Computed values

When Nb₃Mo₇ (C2/m) is calculated with r²SCAN (remark: metallic, and in good metals electrons carry most of the heat), the ratio of bulk modulus to shear modulus is 2.37, the longitudinal sound velocity is 6.26 km/s, the speed of sound (transverse waves) is 3.25 km/s, the vm is 3.64 km/s, the Debye temperature is 428 K and the minimum lattice contribution to the thermal conductivity is 1.1 W/(m·K). In the lab, Nb0.3Mo0.7 (alloy, bcc, Im-3m) shows a Debye temperature of 442 K (calorimetric).

When C₁₄H₁₃N₃OS (P-1) is calculated with r2SCAN+rVV10, the ratio of bulk modulus to shear modulus is 2.81, the longitudinal sound velocity is 3.56 km/s, the speed of sound (transverse waves) is 1.75 km/s, the vm is 1.96 km/s, the Debye temperature is 274 K and the minimum lattice contribution to the thermal conductivity is 0.86 W/(m·K).

When Y₂CoRu₃ (R-3m) is calculated with r²SCAN (remark: metallic, and in good metals electrons carry most of the heat), the ratio of bulk modulus to shear modulus is 4.25, the longitudinal sound velocity is 4.83 km/s, the speed of sound (transverse waves) is 2.05 km/s, the vm is 2.31 km/s, the Debye temperature is 267 K and the minimum lattice contribution to the thermal conductivity is 0.75 W/(m·K).

When BaAgAu₂ (R-3m) is calculated with r²SCAN (remark: metallic, and in good metals electrons carry most of the heat), the ratio of bulk modulus to shear modulus is 2.59, the longitudinal sound velocity is 2.89 km/s, the speed of sound (transverse waves) is 1.46 km/s, the vm is 1.64 km/s, the Debye temperature is 163 K and the minimum lattice contribution to the thermal conductivity is 0.36 W/(m·K).